{"formula": "2×1 reconstruction of the clean Si(001) surface", "case": "reaction AsH3(g) → AsH2* + H* (dissociative adsorption; AsH2 goes to the Si atom and H to the Ge atom) at the two atoms of one dimer (bare Si and bare Ge), 2.36 nm² surface cell", "xc": "transition-state theory on HSE06-D3(BJ)//r2SCAN+rVV10", "remark": "r2SCAN+rVV10 missed its lab check on barriers", "log k (base 10, s⁻¹) referenced to the adsorbed state, T = 1000 °C": 9.7}
{"formula": "SiO2(101) surface (α-cristobalite) bearing 4.9 OH/nm² as single silanols", "case": "reaction O-SiMe3* + NH2 → O-SiMe2(CH2)* + NH3 (hydrogen abstraction by a radical; following O-H* + SiMe3(NMe2) → O-SiMe3* + HNMe2; the grafted Si is bonded to one O of the surface), 1.63 nm² surface cell", "xc": "transition-state theory on ωB97M-V//r2SCAN+rVV10", "remark": "not checked against measurements; depends on whether the radical takes a hydrogen bond", "log k (base 10, s⁻¹) referenced to the adsorbed state, T = 300 °C": 7.0, "log k (base 10, s⁻¹) referenced to the adsorbed state, T = 400 °C": 8.0}
{"formula": "amorphous-phase HfF4", "case": "ligand transfer F* + AlCl(CH3)2 → Cl* + AlF(CH3)2, which hands Cl to a top Hf atom (originally bonded to 6 F), 1.39 nm² surface cell", "xc": "transition-state theory on ωB97M-V//r2SCAN+rVV10", "remark": "r2SCAN+rVV10 missed its lab check on barriers; a barrierless path may exist; a ligand has nearly transferred in the adsorbed state; a lower path may exist; much of the barrier may be the way back from a partly reacted state; one site of one small amorphous model; the products lie above the transition state", "common logarithm of the elementary-step rate constant in s⁻¹ at 150 °C, referenced to the adsorbed state": 2.1, "common logarithm of the elementary-step rate constant in s⁻¹ at 250 °C, referenced to the adsorbed state": 4.3, "common logarithm of the elementary-step rate constant in s⁻¹ at 350 °C, referenced to the adsorbed state": 5.8}
{"formula": "H-terminated Si(001)-(2×1) apart from the reaction site, with one subsurface C atom directly below the reaction site", "case": "reaction Cl* + H* → HCl(g) (recombinative desorption) at neighbouring atoms of two dimers in one row (Si-Cl and Si-H), 2.36 nm² surface cell", "xc": "transition-state theory on RPBE//r2SCAN+rVV10", "remark": "r2SCAN+rVV10 missed its lab check on barriers; the products lie above the transition state; the saddle may be that of another motion", "log10 of k in 1/s for the activated step at a temperature of 400 °C": -6.1, "log10 of k in 1/s for the activated step at a temperature of 600 °C": -1.6, "log10 of k in 1/s for the activated step at a temperature of 800 °C": 1.3, "log10 of k in 1/s for the activated step at a temperature of 1000 °C": 3.3}
{"formula": "clean Ge(001)-(2×1) apart from the reaction site", "case": "reaction Cl* + H* → HCl(g) (recombinative desorption) at neighbouring atoms of two dimers in one row (Ge-Cl and Ge-H), 2.56 nm² surface cell", "xc": "transition-state theory on HSE06-D3(BJ)//r2SCAN+rVV10", "remark": "r2SCAN+rVV10 missed its lab check on barriers; the products lie above the transition state", "log10 of k in 1/s for the activated step at a temperature of 300 °C": 1.2, "log10 of k in 1/s for the activated step at a temperature of 400 °C": 2.9, "log10 of k in 1/s for the activated step at a temperature of 500 °C": 4.2}
{"formula": "clean Si0.25Ge0.75(001)-(2×1) strained to Si (−3.0%)", "case": "reaction PH3(g) → PH2* + H* (dissociative adsorption) at the two atoms of one dimer (bare Si and bare Si), 2.36 nm² surface cell", "xc": "transition-state theory on HSE06-D3(BJ)//r2SCAN+rVV10", "remark": "r2SCAN+rVV10 missed its lab check on barriers; one random arrangement of the alloy", "log k (base 10, s⁻¹) referenced to the adsorbed state, T = 300 °C": 6.1, "log k (base 10, s⁻¹) referenced to the adsorbed state, T = 400 °C": 7.0, "log k (base 10, s⁻¹) referenced to the adsorbed state, T = 500 °C": 7.7}
{"formula": "GaN(0001) with three OH and one H2O per four top-layer Ga atoms, one on each", "case": "etch step *Ga + *OH + HF(g) + H2O(g) → *Ga-F + H2O(g) + H2O(g) (HF turning OH into H2O, with H2O as the proton's relay), 1.05 nm² surface cell", "xc": "transition-state theory on HSE06-D3(BJ)//r2SCAN+rVV10", "remark": "not checked against measurements; a barrierless path may exist; a lower path may exist; other bonds change too; the polar slab has an unscreened field; the products lie above the transition state; the surface is metastable, as it has a lower form", "common logarithm of the elementary-step rate constant in s⁻¹ at 25 °C, referenced to the adsorbed state": 4.3, "common logarithm of the elementary-step rate constant in s⁻¹ at 250 °C, referenced to the adsorbed state": 8.1, "common logarithm of the elementary-step rate constant in s⁻¹ at 600 °C, referenced to the adsorbed state": 10.1}
{"formula": "unpassivated Mo(110) surface", "case": "reaction Et* + H* → C2H6 (ligand's removal by adsorbed hydrogen; following C2H6 → Et* + H*), 1.12 nm² surface cell", "xc": "transition-state theory on rev-vdW-DF2//r2SCAN+rVV10", "remark": "not checked against measurements", "log10 of k in 1/s for the activated step at a temperature of 100 °C": -5.2, "log10 of k in 1/s for the activated step at a temperature of 200 °C": -1.1, "log10 of k in 1/s for the activated step at a temperature of 300 °C": 1.6, "log10 of k in 1/s for the activated step at a temperature of 400 °C": 3.5}
{"formula": "bare α-Al2O3(0001) slab", "case": "etch step *OH + *OH → *O + H2O(g) (H2O forming from OH and a neighbouring OH; once the site has reacted with 2 HBr), 1.37 nm² surface cell", "xc": "transition-state theory on rev-vdW-DF2//r2SCAN+rVV10", "remark": "not checked against measurements; the initial surface may have a lower form; the products lie above the transition state", "log (base 10) of the elementary rate constant for barrier crossing, in 1/s, at a temperature of 25 °C": -9.9, "log (base 10) of the elementary rate constant for barrier crossing, in 1/s, at a temperature of 250 °C": 0.2, "log (base 10) of the elementary rate constant for barrier crossing, in 1/s, at a temperature of 600 °C": 5.6}
{"formula": "biaxially strained (−3.0%) clean Si(001)-(2×1)", "case": "reaction GeH4(g) → GeH3* + H* (dissociative adsorption) at the two atoms of one dimer (bare Si and bare Si), 2.22 nm² surface cell", "xc": "transition-state theory on r2SCAN+rVV10", "remark": "this method missed its lab check on barriers", "log k (base 10, s⁻¹) referenced to the adsorbed state, T = 800 °C": 10.4, "log k (base 10, s⁻¹) referenced to the adsorbed state, T = 1000 °C": 10.6}
{"formula": "biaxially strained (−1.5%) clean Si(001)-(2×1)", "case": "reaction Bi (second layer) + Si (top layer) → Bi (top layer) + Si (second layer) (direct exchange between the top two layers; the two bonded atoms swap places directly, with no adatom or vacancy to help), 2.29 nm² surface cell", "xc": "transition-state theory on HSE06-D3(BJ)//r2SCAN+rVV10", "remark": "not checked against measurements; its electronic state is in doubt", "lg(k/s⁻¹), intermediate → TS, at 400 °C": 8.3, "lg(k/s⁻¹), intermediate → TS, at 600 °C": 9.5, "lg(k/s⁻¹), intermediate → TS, at 800 °C": 10.2, "lg(k/s⁻¹), intermediate → TS, at 1000 °C": 10.7}
{"formula": "AlN(10-10) with adsorbed NH2 (one per top Al) and H (one per top N)", "case": "reaction N-H* + N-AlCl2* → (N)2AlCl* + HCl (later ligand exchange; following N-H* + AlCl3 → N-AlCl2* + HCl; the grafted Al is bonded to one N and two NH2 of the surface), 0.93 nm² surface cell", "xc": "transition-state theory on rev-vdW-DF2//r2SCAN+rVV10", "remark": "r2SCAN+rVV10 missed its lab check on barriers; may be largely strain; other bonds change too; the products lie above the transition state; the saddle may be that of another motion", "log10 of k in 1/s for the activated step at a temperature of 100 °C": -10.5, "log10 of k in 1/s for the activated step at a temperature of 200 °C": -5.5, "log10 of k in 1/s for the activated step at a temperature of 300 °C": -2.2, "log10 of k in 1/s for the activated step at a temperature of 400 °C": 0.1}
{"formula": "H-passivated InP(001) with a 2×2 reconstruction", "case": "reaction Ga(C2H5)3(g) + H* → Ga(C2H5)2* + C2H6(g) (exchange with a surface group; the molecule's C atom bonds to the surface group's H atom, and the rest of the molecule stays on the surface) at a surface P atom, each dimer carrying one hydrogen atom, supercell area 1.39 nm²", "xc": "transition-state theory on ωB97M-V//r2SCAN+rVV10", "remark": "not checked against measurements", "log k (base 10, s⁻¹) referenced to the adsorbed state, T = 400 °C": 3.8, "log k (base 10, s⁻¹) referenced to the adsorbed state, T = 550 °C": 5.4, "log k (base 10, s⁻¹) referenced to the adsorbed state, T = 700 °C": 6.5}
{"formula": "hydroxyl-covered (0001) face of hexagonal La2O3 with an areal density of 10.0 OH nm⁻²", "case": "reaction O-H* + O-Hf(C5H5)(NMe2)2* → (O)2Hf(C5H5)(NMe2)* + HNMe2 (later ligand exchange; following O-H* + HfCp(NMe2)3 → O-Hf(C5H5)(NMe2)2* + HNMe2; the grafted Hf is bonded to one O and one OH of the surface), 1.20 nm² surface cell", "xc": "transition-state theory on rev-vdW-DF2//r2SCAN+rVV10", "remark": "r2SCAN+rVV10 missed its lab check on barriers; the products lie above the transition state", "log10 of k in 1/s for the activated step at a temperature of 100 °C": 11.0, "log10 of k in 1/s for the activated step at a temperature of 200 °C": 11.4, "log10 of k in 1/s for the activated step at a temperature of 300 °C": 11.7, "log10 of k in 1/s for the activated step at a temperature of 400 °C": 11.9}
{"formula": "β-Si3N4(0001) terminated with 6.0 NH2 and 6.0 NH groups per nm²", "case": "reaction N-MoCl4* + N2H4 → N-MoCl3(NHNH2)* + HCl (co-reactant's ligand exchange; following N-H* + MoCl5 → N-MoCl4* + HCl; the grafted Mo is bonded to one N of the surface; one surface proton has also moved), 1.50 nm² surface cell", "xc": "transition-state theory on ωB97M-V//r2SCAN+rVV10", "remark": "r2SCAN+rVV10 missed its lab check on barriers; a lower path may exist; the products lie above the transition state; the saddle may be that of another motion", "log k (base 10, s⁻¹) referenced to the adsorbed state, T = 400 °C": 5.3}
{"formula": "otherwise clean silicon(001)-2×1 with one tin atom in the nearest like top site not bonded to the site", "case": "reaction H* + H* → H2(g) (recombinative desorption) at the two atoms of one dimer (Si-H and Si-H), 2.36 nm² surface cell", "xc": "transition-state theory on rev-vdW-DF2//r2SCAN+rVV10", "remark": "r2SCAN+rVV10 missed its lab check on barriers", "log10 of k in 1/s for the activated step at a temperature of 400 °C": -3.2, "log10 of k in 1/s for the activated step at a temperature of 600 °C": 0.6, "log10 of k in 1/s for the activated step at a temperature of 800 °C": 3.0, "log10 of k in 1/s for the activated step at a temperature of 1000 °C": 4.7}
{"formula": "clean (11-20) face of GaN", "case": "reaction Mg (adatom) + Ga (top layer) → Mg (top layer) + Ga (adatom) (an adatom's exchange into the top layer), 1.14 nm² surface cell", "xc": "transition-state theory on r2SCAN+rVV10", "remark": "not checked against measurements", "log10 of k in 1/s for the activated step at a temperature of 700 °C": 9.5, "log10 of k in 1/s for the activated step at a temperature of 900 °C": 10.1, "log10 of k in 1/s for the activated step at a temperature of 1100 °C": 10.5}
{"formula": "Ru(0001) with 6.0 Cl per nm² on its terrace", "case": "etch step *RuO3 + *Cl → RuO3Cl(g) (the Ru is an adatom, and takes Cl from the terrace), 1.01 nm² cell", "xc": "transition-state theory on rev-vdW-DF2//r2SCAN+rVV10", "remark": "not checked against measurements; a higher saddle may lie on the way; the products lie above the transition state; the saddle may be that of another motion", "log10 of the rate constant of the barrier-crossing step at 25 °C, with k in s⁻¹": -1.3, "log10 of the rate constant of the barrier-crossing step at 250 °C, with k in s⁻¹": 4.9, "log10 of the rate constant of the barrier-crossing step at 600 °C, with k in s⁻¹": 8.2}
{"formula": "hydroxylated (-111) surface of monoclinic ZrO2, bearing 4.5 bridging OH groups per square nanometre", "case": "reaction O-H* + O-Zr(NEtMe)3* → (O)2Zr(NEtMe)2* + HNEtMe (later ligand exchange; following O-H* + Zr(NEtMe)4 → O-Zr(NEtMe)3* + HNEtMe; the grafted Zr is bonded to two O of the surface), 1.33 nm² surface cell", "xc": "transition-state theory on rev-vdW-DF2//r2SCAN+rVV10", "remark": "r2SCAN+rVV10 missed its lab check on barriers; the products lie above the transition state", "log10 of k in 1/s for the activated step at a temperature of 100 °C": 0.9, "log10 of k in 1/s for the activated step at a temperature of 200 °C": 3.6, "log10 of k in 1/s for the activated step at a temperature of 300 °C": 5.3, "log10 of k in 1/s for the activated step at a temperature of 400 °C": 6.5}
{"formula": "Ir(111) at a terrace loading of 8.8 F/nm²", "case": "etch step *IrF3 + *F → IrF4(g) (the Ir is an adatom, and takes F from the terrace), 1.02 nm² surface cell", "xc": "transition-state theory on r2SCAN+rVV10", "remark": "not checked against measurements; the products lie above the transition state", "log10 of the rate constant of the barrier-crossing step at 25 °C, with k in s⁻¹": -1.8, "log10 of the rate constant of the barrier-crossing step at 250 °C, with k in s⁻¹": 4.5, "log10 of the rate constant of the barrier-crossing step at 600 °C, with k in s⁻¹": 7.8}
{"formula": "bare amorphous InGaZnO4", "case": "reaction AlMe2* → AlMe* + Me* (further dissociation; following AlMe3 → AlMe2* + Me*; the grafted Al is bonded to two O of the surface), 1.16 nm² surface cell", "xc": "transition-state theory on ωB97M-V//r2SCAN+rVV10", "remark": "not checked against measurements; one patch of a glass that a learned potential made", "log10 of k in 1/s for the activated step at a temperature of 100 °C": 8.4, "log10 of k in 1/s for the activated step at a temperature of 200 °C": 9.4, "log10 of k in 1/s for the activated step at a temperature of 300 °C": 9.9, "log10 of k in 1/s for the activated step at a temperature of 400 °C": 10.4}
{"formula": "RuAl(110) surface carrying 4.0 Cl atoms per nm² on its terrace", "case": "etch step *AlCl2 + *Cl → AlCl3(g) (the Al is an adatom, and takes Cl from the terrace), 1.00 nm² surface cell", "xc": "transition-state theory on r2SCAN+rVV10", "remark": "not checked against measurements; its electronic state is in doubt; r2SCAN+rVV10's magnetism here may be an artefact; the products lie above the transition state", "log10 of the rate constant of the barrier-crossing step at 25 °C, with k in s⁻¹": 7.9, "log10 of the rate constant of the barrier-crossing step at 250 °C, with k in s⁻¹": 10.0, "log10 of the rate constant of the barrier-crossing step at 600 °C, with k in s⁻¹": 11.1}
{"formula": "bare a-HfO2 slab", "case": "ligand transfer O* + Hacnac → O-H* + acnac* (acnac = 4-iminopent-2-en-2-olate), which hands acnac to a top Hf atom (originally bonded to 5 O), 1.19 nm² surface cell", "xc": "transition-state theory on ωB97M-V//r2SCAN+rVV10", "remark": "not checked against measurements; one patch of a glass that a learned potential made", "common logarithm of the elementary-step rate constant in s⁻¹ at 150 °C, referenced to the adsorbed state": 8.3, "common logarithm of the elementary-step rate constant in s⁻¹ at 250 °C, referenced to the adsorbed state": 9.1, "common logarithm of the elementary-step rate constant in s⁻¹ at 350 °C, referenced to the adsorbed state": 9.7}
{"formula": "W(110) at a terrace loading of 3.5 Br/nm²", "case": "etch step *WBr + *Br → WBr2(g) (the W is an adatom, and takes Br from the terrace), 1.13 nm² surface cell", "xc": "transition-state theory on RPBE//r2SCAN+rVV10", "remark": "not checked against measurements; a higher saddle may lie on the way; its electronic state is in doubt; the products lie above the transition state", "log10 of the rate constant of the barrier-crossing step at 25 °C, with k in s⁻¹": 2.4, "log10 of the rate constant of the barrier-crossing step at 250 °C, with k in s⁻¹": 6.9, "log10 of the rate constant of the barrier-crossing step at 600 °C, with k in s⁻¹": 9.2}
{"formula": "hydroxylated β-Ga2O3(010) with 5.8 terminal and 5.8 bridging OH/nm²", "case": "reaction O-H* + O-Sn(NMe2)3* → (O)2Sn(NMe2)2* + HNMe2 (later ligand exchange; following O-H* + Sn(NMe2)4 → O-Sn(NMe2)3* + HNMe2; the grafted Sn is bonded to one O and one OH of the surface), 1.37 nm² surface cell", "xc": "transition-state theory on r2SCAN+rVV10", "remark": "this method missed its lab check on barriers; a higher saddle may lie on the way; the products lie above the transition state", "log k (base 10, s⁻¹) relative to the beginning of the reaction pathway, T = 100 °C": 10.4, "log k (base 10, s⁻¹) relative to the beginning of the reaction pathway, T = 200 °C": 10.9, "log k (base 10, s⁻¹) relative to the beginning of the reaction pathway, T = 300 °C": 11.1, "log k (base 10, s⁻¹) relative to the beginning of the reaction pathway, T = 400 °C": 11.3}
{"formula": "bare Cu(111)", "case": "reaction MoO2Cl* → MoO2* + Cl* (further dissociation; following MoO2Cl2 → MoO2Cl* + Cl*; the grafted Mo is bonded to three Cu of the surface), 0.88 nm² cell", "xc": "transition-state theory on rev-vdW-DF2//r2SCAN+rVV10", "remark": "not checked against measurements", "log10 of k in 1/s for the activated step at a temperature of 100 °C": -2.6, "log10 of k in 1/s for the activated step at a temperature of 200 °C": 0.7, "log10 of k in 1/s for the activated step at a temperature of 300 °C": 2.9, "log10 of k in 1/s for the activated step at a temperature of 400 °C": 4.4}